Computed values

crystal; symmetry; functional; result
CrFe3As3; C2/m; r²SCAN+rVV10; "density 7.09 g/cm³; energy above competing phases 72 meV/atom; cohesive energy 4.08 eV/atom; states at Fermi level 0.39 per eV per atom"
LiScGaZr2N5; P3m1; r2SCAN; magnetic moment 0.00 μB per atom
KV2O5; P4/n; r²SCAN+U; volume 16.8 Å³ per atom
Gd2NbO5; Pnma; r2SCAN; volume 14.5 Å³ per atom
Er(OH)Se; P3m1; r²SCAN+rVV10; formation energy -2.17 eV per atom
WSi; Pm-3m; r2SCAN; calculated band gap 0.00 eV
CuAlSeS; Pna21; HSE06; "calculated least direct gap 2.82 eV; density 4.12 g/cm³; energy above competing phases 8 meV/atom"
MnIrAl; I4/mmm; r2SCAN; "largest atomic moment 3.78 μB; magnetisation 0.00 T; size of the spin polarisation at Fermi level 0.00 %; lead of parallel spins over the best other order -199.5 meV per magnetic atom"
Zn2W3O8; P63mc; r²SCANh; volume 11.0 Å³ per atom
BiOS; P21/m; r²SCAN+rVV10; "density 7.30 g/cm³; energy above competing phases 31 meV/atom; cohesive energy 3.80 eV/atom"
CuCdAlS3; Cm; r2SCAN; bulk modulus 76 GPa
Ag2BeSnSe4; I-4; r²SCAN+rVV10; volume 24.1 Å³ per atom
ZnGe(NH3)2(S4)S2; I212121; HSE06; formation energy -0.39 eV per atom
In3Al2N5; Pna21; r2SCAN; energy above competing phases 16 meV/atom
ZrSnGe; C2/m; PBEsol; formation energy -0.58 eV per atom
MgMo2O4; I-4m2; r2SCAN; formation energy -2.10 eV per atom